Simulation summary

amorphous-phase AlF3, reaction Al* + F* + Zn(C2H5)2(g) → Al(C2H5)* + ZnF(C2H5)(g) at a top Al atom (originally bonded to 5 F), surface unit cell of 1.39 nm² / RPBE//r²SCAN+rVV10 (remark: not checked against measurements; one site of one small amorphous model) / energy change on ligand uptake 0.67 eV
bare amorphous Al2O3, reaction Al* + CH3OH(g) → Al(OCH3)* + H* (on O) at a top Al atom (originally bonded to 3 O), 1.11 nm² cell / rev-vdW-DF2//r²SCAN+rVV10 (remark: not checked against measurements; one patch of a glass that a learned potential made) / energy change on ligand uptake -1.81 eV
bare a-HfO2, reaction Hf(HCOO)3* + HCOOH(g) → Hf(HCOO)4* + H* (on O) at a top Hf atom (originally bonded to 5 O), surface unit cell of 1.19 nm² / rev-vdW-DF2//r²SCAN+rVV10 (remark: not checked against measurements; a state may be metastable; one patch of a glass that a learned potential made) / energy change on ligand uptake -1.18 eV
β-ZrF4(100) slab with one ZrF4 unit added, reaction Zr* + F* + CH3OH(g) → Zr(OCH3)* + HF(g) at the added Zr atom (originally bonded to 6 F), surface unit cell of 1.54 nm² / rev-vdW-DF2//r²SCAN+rVV10 (remark: not checked against measurements; a state may be metastable) / energy change on ligand uptake 0.04 eV
β-ZrF4(100) with one added ZrF4 unit, reaction Zr(NH3)* + NH3(g) → Zr(NH3)2* at the added Zr atom (originally bonded to 6 F), 1.54 nm² cell / ωB97M-V//r²SCAN+rVV10 (remark: not checked against measurements) / energy change on ligand uptake -1.53 eV
GaF3(01-12) at its fivefold site, reaction Ga(py)* + pyridine(g) → Ga(py)2* (py = pyridine) at a top Ga atom (originally bonded to 5 F), surface unit cell of 2.01 nm² / r²SCAN+rVV10 (remark: not checked against measurements; a state may be metastable) / energy change on ligand uptake 0.23 eV